Crystal, Symmetry, Case, Method, Remark, Result
Hf3TaC4, R-3m, "(01-12) facet, outermost layer a half-occupied layer of C, subsurface a half-occupied layer of Hf, a half-occupied layer of C and HfTa", DFT (r2SCAN), -, surface energy per unit area 3.38 J m-2
MgGeTe2, R-3m, "F on Te's site, in the growth that favours it most", r2SCAN+rVV10 with HSE06 band edges, -, formation energy at the VBM for charge state +1 1.12 eV; formation energy at the VBM for charge state 0 1.75 eV
SrCa2V2O8, R-3, "(01-12) facet, outermost layer O, subsurface Ca, from the bulk band edges", hybrid DFT (HSE06), -, IP 7.63 eV
ZnRhF5, C2/c, lithium on the zinc site (Li_{Zn}), r2SCAN with HSE06 band edges, further charges may be stable, no. of unpaired e⁻ (charge 0) 1; no. of unpaired e⁻ (charge -1) 0.00
1T-SnS2, -, phosphorus on the sulfur site (P_{S}), r2SCAN+rVV10 with HSE06 band edges, further charges may be stable, no. of unpaired e⁻ (charge +3) 0.00; no. of unpaired e⁻ (charge +1) 0.00; no. of unpaired e⁻ (charge 0) 1; no. of unpaired e⁻ (charge -1) 0.00
ordered Zr0.75Ti0.25O2, I-42m, "(112) facet, outermost layer 2 O, subsurface O, from the bulk band edges", DFT (r2SCAN), -, electron affinity 3.66 eV
ordered Hf0.5Zr0.5O2, Pc, "lanthanum–tantalum complex (La_{Hf}–Ta_{Hf}), ordered alloy structure", hybrid DFT (HSE06), some electrons of La_Hf–Ta_Hf(-3) may be the host's own, (2−/3−) thermodynamic transition level above the valence band edge 5.18 eV; (2−/3−) thermodynamic transition level below the conduction band edge 0.40 eV
Cs2Au2SnS4, Fddd, "(011) facet, outermost layer Cs, subsurface S, from the bulk band edges", r2SCAN+rVV10, -, IP 4.47 eV
YNb6Sn6, P6/mmm, "(0001) facet, outermost layer a half-occupied layer of Sn, subsurface Sn", DFT (r2SCAN), -, vacuum work function 4.99 eV
cubic HoH2, -, "(110) facet, outermost layer a half-occupied layer of HoH2, subsurface HoH2", DFT (r2SCAN), -, perpendicular relaxation of the outermost holmium atoms away from the slab's central plane -0.22 Å; perpendicular relaxation of the outermost hydrogen atoms away from the slab's central plane 0.07 Å
La4N2Se3, C2/c, "Dy on La's site, site 8f at 0.16 0.42 0.57", r2SCAN+rVV10 with HSE06 band edges, further charges may be stable, zero-phonon line for electron capture in charge state +4 1.92 eV; reorganization energy for electron capture by the q = +4 defect 0.69 eV; mean phonon energy Eph for capture of an electron by the +4 charge state 68 meV; classical barrier for nonradiative electron capture in the +4 charge state 0.56 eV; photoluminescence peak energy for radiative recombination of a conduction-band electron with the defect in charge state +4 1.24 eV; emission linewidth at 300 K for electron capture by the +4 charge state 0.55 eV
Rb3MnH5, I4/mcm, "(110) facet, outermost layer a half-occupied layer of Rb2H2, subsurface Rb", DFT (r2SCAN), -, magnetization integrated within the sphere around each topmost Mn atom 3.41 Bohr magnetons